[GGA-PBEsol] Nb₂Mo₃(1 0 0) surface (space group C2/m, monoclinic), 6.5 Å film: E_surf = 3.4 J/m²
[PW91] GeSc₂SeTe₃(1 0 0) surface (space group Imm2, orthorhombic), 14.3 Å film (remark: doubtful: it includes the strain energy of another functional's geometry): E_surf = 0.2 J/m²
[GGA-PBEsol] SnSiO₄(1 1 0) surface (space group I4₁/amd, tetragonal), 7.0 Å film (remark: doubtful: it includes the strain energy of another functional's geometry): E_surf = 1.2 J/m²
[MACE-MPA-0 (machine-learned potential)] Ag(1 1 1) surface, 9.6 Å film: E_surf = 0.7 J/m²; vs measured: Ag (Fm-3m): mean surface energy = 1.14 J/m² (crystal-vapor)
[r²SCAN] C40 VSi2 (space group P6222), (0001) surface, 6.3 Å film (remark: doubtful: it includes the strain energy of another functional's geometry): E_surf = 2.1 J/m²
[GGA-PBE] W₂Ag(112̄0) surface (space group P3̄m1, trigonal), 4.6 Å film: E_surf = 2.0 J/m²
[PET-OMat-S (machine-learned potential)] CSi₇(112̄0) surface (space group R3m, rhombohedral), 9.1 Å film: E_surf = 1.0 J/m²
[SevenNet-0 (machine-learned potential)] Zr₄CAs₄(1 0 0) surface (space group I4/mmm, tetragonal), 7.0 Å film: E_surf = 0.8 J/m²
[WC] Nb (space group Im-3m), (110) surface, 9.4 Å film (remark: doubtful: it includes the strain energy of another functional's geometry): E_surf = 2.3 J/m²; vs measured: Nb (Im-3m): mean surface energy = 2.1 J/m² (high temperature, near melting point)
[WC] Ni₃Al₄(0 0 1) surface (space group C2/m, monoclinic), 4.6 Å film (remark: doubtful: it includes the strain energy of another functional's geometry): E_surf = 1.4 J/m²
[GGA-PBE] monoclinic CoSb₂(0 0 1) surface (space group P2₁/c, monoclinic), 8.8 Å film: E_surf = 0.8 J/m²
[rev-vdW-DF2] SnSiC₂(1 1 0) surface (space group I4̄2d, tetragonal), 6.7 Å film (remark: doubtful: it includes the strain energy of another functional's geometry): E_surf = 2.5 J/m²